Simulation summary

Formula & Space group & System & Method & Remark & Result \\
\hline
cubic In2O (diindium monoxide) & Pn-3m & - & DFT-r2SCAN & - & density of states within about 0.2 eV of the Fermi level 0.441 states/eV per atom \\
vacancy-ordered double perovskite cesium chlorostannate & - & +1.2% biaxial strain in the (001) plane & vdW-DF-cx & - & energy relative to the unstrained cell 0.570 meV/atom; mean in-plane stress, positive in tension 0.227 GPa \\
monoclinic Zr3GeO8 & C2/m & - & vdW-DF2 & - & mean electron effective mass 0.57 m_e \\
rhombohedral NaYbTe2 & R-3m & - & DFT-PBEsol & 4f levels left out & hole mass (harmonic mean over directions) 0.287 m_e \\
monoclinic ordered GaSe0.875S0.125 & Cm & +0.75% shear strain between [100] and [010] & PBE+D3(BJ) & - & mean distance to the nearest neighbour 2.444 Å; shortest distance from Ga to its first shell of neighbours 2.379 Å; longest distance from Ga to its first shell of neighbours 2.491 Å \\
In3P2Sb & Imm2 & +6.75% shear strain between [010] and [100] & DFT-PBEsol & - & energy relative to the unstrained cell 7.133 meV/atom; shear stress 1.202 GPa \\
tetragonal LaAlSi & I4_1md & - & PET-MAD-S 1.6 (machine-learned potential) & - & volume 23.1 Å³/atom \\
tetragonal CrFeCuGa & P4mm & at 8 GPa & DFT-PBE & - & volume 12.3 Å³/atom \\
rhombohedral CdSnS2 & R3m & +1.5% uniaxial strain along [1-100] & PBE0@PBE & - & theoretical smallest direct gap 1.121 eV \\
zincblende Si0.5Ge0.5 & - & - & r2SCAN+rVV10 & doubtful: it includes the strain energy of another functional's geometry & formation energy 0.03 eV/atom \\
tetragonal CdSnO2 & P4mm & - & PBE+D3(BJ) & doubtful & volume 17.0 Å³/atom \\
trigonal W2Mo2SeTe7 & P3m1 & +1% biaxial strain in the (0001) plane & rev-vdW-DF2 & - & energy relative to the unstrained cell 2.228 meV/atom; mean in-plane stress, positive in tension 1.533 GPa \\